HSE predicts that wurtzite ZnSe (P63mc) (+3% uniaxial strain along [11-20]) has a mean transverse strain of -0.873 %.
B3LYP predicts that AgSbSe (Pnma, orthorhombic) (uniaxially strained by +1.6% along [001], zero transverse strain) (remark: doubtful: the run may have ended in a false, metastable or unconverged electronic or spin state) has a calculated band gap of 0.27 eV.
GGA-PBEsol predicts that CaCoOS (Cmc2_1, orthorhombic) has a volume of 15.6 Å³ per atom.
HSE predicts that TaPt2Al2Ge (I4/mmm, tetragonal) has a formation energy of -0.63 eV per atom.
PET-OMat-S (machine-learned potential) gives In3Al3P4As2 (P3m1, trigonal) a lowest optical phonon at the zone centre (negative if imaginary) of 34.77 cm⁻¹.
r²SCAN predicts that V2MoGe2 (P4/mbm, tetragonal) ((110) in-plane biaxial strain of -1%) has a volume of 14.2 Å³ per atom.
SevenNet-l3i5 (machine-learned potential) gives ordered Zn0.5Cd0.5S2 (P2_1/c, monoclinic) a volume of 19.9 Å³ per atom.
GAM gives Ca8Co (Fm-3m) (+1.5% uniaxial strain along [110], other dimensions held) (remark: doubtful) a density of states within about 0.2 eV of the Fermi level of 0.937 states/eV per atom.
HSE predicts that Ca5MgTe5S (Cm, monoclinic) ((100) in-plane biaxial strain of -1.5%) has a calculated smallest direct gap of 2.900 eV, a hole mass (harmonic mean over directions) of 0.390 m_e, an energy relative to the unstrained cell of 3.467 meV/atom and a mean in-plane stress, positive in tension of -1.218 GPa.
PET-OMat-S (machine-learned potential) predicts that Tl4SiGeS10 (P1) has a formation energy of -0.19 eV per atom.
LDA (VWN) predicts that TaNbSSe3 (P-3m1) (at 8 GPa) has a calculated band gap of 0.00 eV.
SCAN predicts that Ta3Ir2PdGaAlIn (Pm) has a calculated band gap of 0.00 eV.
SevenNet-l3i5 (machine-learned potential) predicts that ScNi2Cd (Fm-3m, cubic) (keeping the ScPd2Cd lattice) has a longitudinal speed of sound in a polycrystal of 3.345 km/s, a transverse speed of sound in a polycrystal of 1.571 km/s and an elastic Debye temperature of 201.7 K.
HSE predicts that Pb3HgS4 (P-43m, cubic) has a calculated band gap of 0.67 eV.
GGA-PBEsol predicts that Ni4CoAl5 (P4/mmm, tetragonal) has a formation energy of -0.66 eV per atom.
SCAN gives Cd5ZnS2Te4 (Cm, monoclinic) ((001) in-plane biaxial strain of +3%) a calculated band gap of 0.67 eV.
PET-OMAD-S (machine-learned potential) predicts that ZrPd2Al (P6_3/mmc, hexagonal) has a shear modulus (Hill average) of 51.61 GPa, a Young's modulus (Hill average) of 138.5 GPa, an elastic constant C11 of 221.6 GPa, an elastic constant C12 of 120.5 GPa, an elastic constant C13 of 91.80 GPa and an elastic constant C33 of 257.4 GPa.
optB88-vdW predicts that W4S4Te3Se (Cm, monoclinic) has a calculated smallest direct gap of 0.202 eV.
LDA gives NbRuMo6 (P4/mmm, tetragonal) a density of states within about 0.2 eV of the Fermi level of 0.911 states/eV per atom.
MS0 predicts that CdTe ([001], [110] shear strain component = +1.5%) has an energy relative to the unstrained cell of 0.496 meV/atom and a shear stress of 0.314 GPa.
r²SCAN gives alpha-CsPbI3 (Pm-3m, cubic) a calculated band gap of 1.73 eV.
PET-OMat-S (machine-learned potential) predicts that Cs2NaFeI6 (P-3m1) has a formation energy of -1.06 eV per atom.
r2SCAN+D3(BJ) gives Zr3S2Se2Te2 (P-3m1, trigonal) ((0001) in-plane biaxial strain of -2%) a volume of 25.5 Å³ per atom.
r²SCAN predicts that GdSbO4 (P2/c, monoclinic) (remark: doubtful) has a hole mass (harmonic mean over directions) of 1.746 m_e.